| compound | case | theory | remark | normal stress at 11.25% elongation [GPa] | normal stress at 12% elongation [GPa] | normal stress at 21% elongation [GPa] |
|---|---|---|---|---|---|---|
| S_Cu at the fcc Cu Σ9 (221)[1-10] symmetric tilt grain boundary | one S atom per 0.39 nm² of boundary, pulled along its normal at 0 K with the lateral lattice held, 80-site bicrystal 5.1 Å across at its narrowest with boundaries 12 Å apart, strain counted from the clean bicrystal's length, tension positive | r²SCAN | not fully relaxed | 8.4 | 7.9 | 7.8 |